Simulation summary

We ran r2SCAN meta-GGA on a Cd_Au center in cubic antiperovskite rubidium auride oxide (sublattice concentration 1/7) and found that its substitutional energy is 1.3 eV.

We ran rev-vdW-DF2 on a Fe_Pt center (next to 3 Ca, 3 In, 1 La and 4 Pt) in CaLaPt4In2 (P-6m2) (sublattice concentration 1/16) (remark: doubtful: it includes the strain energy of another functional's geometry) and found that its substitutional energy is 2.1 eV.

We ran HSE06+D3(BJ) on a Cl_Se center (site 4 of 4) in Pt3TeSSe4 (P3m1) (sublattice concentration 1/16) (remark: doubtful: it relaxed to a cell whose proportions differ from the given one's by over 8%) and found that its substitutional energy is 0.9 eV.

When Co substituting for Pt (site 1 of 3) in Zr3Pt4 (R-3) (1 in 16) is calculated with r2SCAN meta-GGA, the substitutional energy is 1.6 eV.

When a Ba_La center (6-fold site) in La4Ti3O12 (R-3) (sublattice concentration 1/12) is calculated with PET-OMat-S+D3(BJ) (machine-learned potential), the substitutional energy is 3.1 eV.

When a gold atom occupying a tellurium lattice site (site 3 of 3) in monoclinic arsenic telluride (1 of 18 replaced) is calculated with rVV10, the substitutional energy is 0.9 eV.

When a P_S center (next to 2 Hf and 1 V) in Hf2ZrVS8 (P2/m) (sublattice concentration 1/16) is calculated with rVV10, the substitutional energy is 1.8 eV.

When Ni substituting for Co (next to 12 Co) in IrCo7 (Fm-3m) (1 in 28) is calculated with SevenNet-0 (machine-learned potential), the substitutional energy is -0.1 eV.

When a Si_Pd center in δ-Pd2Al3 (P-3m1) (sublattice concentration 1/18) is calculated with PET-OMAD-S (machine-learned potential), the substitutional energy is 2.5 eV.

When an In_Si center (next to 4 C) in Sn2Si3C2Ge3 (I-4m2) (sublattice concentration 1/15) is calculated with r2SCAN meta-GGA, the substitutional energy is -1.2 eV.

We ran r2SCAN meta-GGA on a N_B center in alpha-molybdenum diboride (sublattice concentration 1/16) (remark: doubtful) and found that its substitutional energy is 2.0 eV.

We ran DFT (PBEsol) on an Au_Cu center in CuAl7 (P4/mmm) (sublattice concentration 1/4) and found that its substitutional energy is -0.4 eV.

When Pt substituting for Mo in MoP2 (Cmc21) (1 in 12) is calculated with DFT (PBEsol), the substitutional energy is 2.2 eV.

When Pb substituting for Sb in Sc4CuC2Sb (P-6m2) (1 in 4) is calculated with optB88-vdW (remark: doubtful: it includes the strain energy of another functional's geometry), the substitutional energy is 0.6 eV.

We ran PET-OMat-S (machine-learned potential) on a Sn_Al center in BeLa3AlS7 (P6_3) (sublattice concentration 1/4) and found that its substitutional energy is 2.6 eV.

We ran rVV10 on Si substituting for As in AsNbO4 (P-1) (1 in 6) and found that its substitutional energy is -1.5 eV.

When a Ge_P center (site 2 of 2) in Al7P4As3 (R3) (sublattice concentration 1/12) is calculated with DFT-LDA (remark: doubtful: it includes the strain energy of another functional's geometry), the substitutional energy is 2.3 eV.

When a Fe_V center (next to 3 Ge and 7 Si) in V2Mo2Ge3Si5 (Amm2) (sublattice concentration 1/6) is calculated with r2SCAN meta-GGA, the substitutional energy is 1.5 eV.

When a Ni_Zn center in VZn3Ga3 (R-3m) (sublattice concentration 1/12) is calculated with r2SCAN meta-GGA, the substitutional energy is -0.3 eV.

We ran rMS-RPBEl on a La_Sr center (site 3 of 3) in Sr5Au4Ge (P4/mmm) (sublattice concentration 1/20) (remark: doubtful: it includes the strain energy of another functional's geometry) and found that its substitutional energy is -0.4 eV.

When a Sn_Sb center in Y2Pd6Sb3 (P31m) (sublattice concentration 1/9) is calculated with r2SCAN meta-GGA, the substitutional energy is 0.2 eV.

We ran DFT (PBEsol) on a S_P center in Na2PSe3 (Cmce) (sublattice concentration 1/4) and found that its substitutional energy is 2.0 eV.

We ran DFT (PBEsol) on a Sn_Mg center in MgZrRuRh (P4mm) (sublattice concentration 1/8) and found that its substitutional energy is -1.1 eV.

When a S_Ge center (site 1 of 3) in SiGe (P3m1) (sublattice concentration 1/12) is calculated with DFT-LDA, the substitutional energy is 0.6 eV.

When a Pb_In center in silver indium telluride (AgInTe2) (Pna2_1) (sublattice concentration 1/8) is calculated with AM05 (remark: doubtful: it includes the strain energy of another functional's geometry), the substitutional energy is 0.9 eV.

We ran r2SCAN meta-GGA on a Mg_Pd center in MnP-type palladium monosilicide (Pnma) (sublattice concentration 1/16) and found that its substitutional energy is 1.8 eV.

When an Ir_Co center in CoAlSi (F-43m) (sublattice concentration 1/8) is calculated with HSE06 hybrid DFT, the substitutional energy is -1.4 eV.

We ran HSE06 hybrid DFT on an O_N center in alpha-Zr2N2S (sublattice concentration 1/12) (remark: doubtful: it includes the strain energy of another functional's geometry) and found that its substitutional energy is -2.2 eV.

We ran DFT (PBEsol) on a Sn_Sb center (site 2 of 2) in Ga6P3AsSb2 (P3m1) (sublattice concentration 1/6) and found that its substitutional energy is 0.5 eV.

When a Sb_Sn center (site 1 of 2) in Sn2Ge9Si (P3m1) (sublattice concentration 1/8) is calculated with r2SCAN meta-GGA (remark: doubtful), the substitutional energy is 0.4 eV.

When a Nb_Ta center in TaFeCo4 (F-43m) (sublattice concentration 1/4) is calculated with PET-OMat-S (machine-learned potential), the substitutional energy is 0.2 eV.

When Ga substituting for Zn in Ba3Au2Zn2P4 (P-3m1) (1 in 8) is calculated with WC (remark: doubtful: it includes the strain energy of another functional's geometry), the substitutional energy is 0.1 eV.